Simulation summary

DFT-PBEsol predicts that a (101)-oriented surface of tetragonal platinum gallium silicide (PtGaSi) (P4/nmm, no. 129) (slab thickness = 10.1 Å) has an electron work function of 4.78 eV. MS1 gives a (11-20) film of SrPtAs (about 11 Å thick (on the ordered crystal's own axes), with Ca for the outermost Sr) an electron work function of 4.08 eV. BEEF-vdW gives the (110) cubic Sc-Pt-Sn compound ScPtSn surface (F-43m, no. 216) (slab thickness = 11.2 Å) an electron work function of 4.22 eV. HISS gives the (110) orthorhombic V3SiC surface (Cmcm, no. 63) (slab thickness = 11.5 Å) an electron work function of 3.56 eV. DFT-r2SCAN gives the (100) tetragonal Mg-Au compound Mg5Au3 surface (I4/mcm, no. 140) (slab thickness = 10.6 Å) an electron work function of 3.94 eV. SG4 gives the (010) orthorhombic Rh-Pd compound RhPd5 surface (Cmmm, no. 65) (slab thickness = 11.6 Å) an electron work function of 4.98 eV. GAM gives a (11-20)-oriented surface of rhombohedral cobalt palladium silicide (CoPdSi4) (R-3m, no. 166) (slab thickness = 5.8 Å) (remark: doubtful: the cell's symmetry or starting geometry may have kept it from a lower structure) an electron work function of 4.70 eV. DFT-PBEsol predicts that the (110) tetragonal Mn-Co-Ni compound Mn3Co5Ni2 surface (P4/mmm, no. 123) (slab thickness = 6.9 Å) (remark: not the ground state) has an electron work function of 4.56 eV. DFT-PBEsol gives the (11-20) rhombohedral U-Pt compound UPt surface (R-3m, no. 166) (slab thickness = 7.1 Å) an electron work function of 3.66 eV. r2SCAN-L gives a (110)-oriented slab of Y-Zr-Ga compound YZr2Ga (roughly 8 angstroms thick, using the ordered phase's crystallographic axes, outermost zirconium atoms replaced by hafnium) an electron work function of 3.23 eV. EV93 predicts that the (101) tetragonal Ag-Cu-Ga compound AgCuGa4 surface (P4/mmm, no. 123) (slab thickness = 13.7 Å) (remark: doubtful: the cells may differ in a second way, such as a distortion that only some of them made, so their differences needn't come from the stated change) has an electron work function of 3.69 eV. DFT-PBEsol predicts that the (10-10) surface of Sc4RuZnGa2 (R-3m) (4.0 Å film) has an electron work function of 3.43 eV.